Computed values

Within a collision-limit estimate on ωB97M(2)//PBE0-D3(BJ), the gas-phase reaction Zr(MeCp)(NEt2)3 → Zr(MeCp)(NEt2)2 + NEt2 (remark: not checked against measurements) is found to have a log10 of an upper bound on the high-pressure rate constant in s⁻¹ (200 °C) of -17.3, a log10 of an upper bound on the high-pressure rate constant in s⁻¹ (300 °C) of -10.6 and a log10 of an upper bound on the high-pressure rate constant in s⁻¹ (400 °C) of -6.0.

the gas-phase dissociative electron attachment e⁻ + CBr2I2 → CBr2I + I⁻ was studied in ωB97M-V//ωB97X-D3(BJ) (remark: not checked against measurements), where its thermochemical threshold energy at 0 K equals -1.34 eV.

Within r2SCAN-D4/SMD//B3LYP-D4, OH⁻-induced Si–Si bond breaking in water at a SiF2-Si edge position of the H-passivated Si10 cage mimicking Si(100) (3 further explicit waters, etchant at 1 mol/L, associative path) (remark: this method missed its lab check; rough, as its top isn't a saddle) is found to have a Gibbs energy barrier at 25 °C (largest rise from the reactants or any minimum reached first) of 39.0 kJ/mol and a log10 of the Eyring rate per bond in s⁻¹ (25 °C, 1 mol/L of etchant) of 6.0.

Within ωB97M-V/SMD//B3LYP-D4, Si-H scission by HCl (aq., Si(SiH3)3-H cluster for Si) (3 further explicit waters, etchant at 1 mol/L, its parts already together, direct path with no adduct) (remark: this method missed its lab check) is found to have a gas-phase electronic part of the Gibbs energy barrier at 25 °C of 38.4 kJ/mol, a continuum solvation part of the Gibbs energy barrier at 25 °C of 27.3 kJ/mol, a zero-point part of the Gibbs energy barrier at 25 °C of -8.4 kJ/mol, a thermal enthalpy part of the Gibbs energy barrier at 25 °C of 7.2 kJ/mol and an entropic (-TΔS) part of the Gibbs energy barrier at 25 °C of 37.1 kJ/mol.